Hf3CN2 (P-3m1) / r2SCAN / unscreened plasma energy of free electrons 7.54 eV / least unscreened plasma energy over polarisations 7.32 eV / lowest plasmon 19.20 eV / plasmonic quality −ε1/ε2 at 633 nm 4.7 / sunlight absorbed by an opaque piece 24 % / daylight through a 10 nm film 76 %
LaPd2Ge3 (I4/mmm) / r2SCAN / permittivity at 633 nm (ε1) -2.2 / permittivity at 633 nm (ε2) 13
Na2RhH2F8 (C2/m) / HSE06 / computed least direct gap 2.49 eV
Mg4BaGe2 (P42/mnm) / r2SCAN / mean interband ε2 from 800 to 2500 nm 25
TbLaS3 (Pnma) / r²SCAN shifted to the HSE06 gap (remark: 4f levels left out) / computed onset above band gap 0.80 eV / onset of direct absorption at 10 per μm 3.12 eV / direct absorption at 589 nm 0.79 per μm / efficiency of an ideal solar cell 0.5 μm thick by direct absorption 12.2 %
Hf2CoCaN4 (Cmcm) / r2SCAN / mean Bader basin volume (Ca) 12.0 Å³ / mean Bader basin volume (Co) 9.4 Å³ / mean Bader basin volume (Hf) 10.6 Å³ / mean Bader basin volume (N) 13.7 Å³
ZnMg3Sr4 (P4/mmm) / r2SCAN / reflectance (450 nm) 58 % / reflectance (550 nm) 60 % / reflectance (633 nm) 58 % / reflectance (650 nm) 57 %
Bi2GaAu3 (Imm2) / r2SCAN / unscreened plasma energy of free electrons 6.45 eV / least unscreened plasma energy over polarisations 5.89 eV / lowest plasmon 11.09 eV / plasmonic quality −ε1/ε2 at 633 nm 0.78 / sunlight absorbed by an opaque piece 25 % / daylight through a 10 nm film 15 %
Eu3S4 (I-43d) / r2SCAN / nearest neighbours (Eu–S) 2.87 Å
SrAgVO4 (P21/m) / r2SCAN / field gradient Vzz (V) -3.92 ×10²¹ V/m² / field gradient's asymmetry (V) 0.52 / quadrupole coupling size (V) 4.93 MHz / highest NQR line (V) 1.03 MHz
IrTlBr6 (C2/m) / r²SCAN+rVV10 / volume 33.2 Å³ per atom
C14H14ClN3O (P-1) / r²SCAN+rVV10 / energy above hull 167 meV/atom / cohesive energy 4.99 eV/atom / density 1.46 g/cm³
SrAu2Br8 (I422) / r²SCAN+rVV10 / energy above hull 17 meV/atom / cohesive energy 2.72 eV/atom / density 5.45 g/cm³ / formation energy with spin-orbit coupling -0.770 eV/atom
C20H24N2O6 (P-1) / r2SCAN / r2SCAN gap without the coupling 2.92 eV
Au2SrSi2 (I4/mmm) / r2SCAN / mean Bader charge (Sr) 1.44 e / mean Bader charge (Au) -1.23 e / mean Bader charge (Si) 0.51 e
CaMn3Al9 (C2/m) / r2SCAN / mean Bader basin volume (Ca) 13.3 Å³ / mean Bader basin volume (Mn) 18.8 Å³ / mean Bader basin volume (Al) 15.4 Å³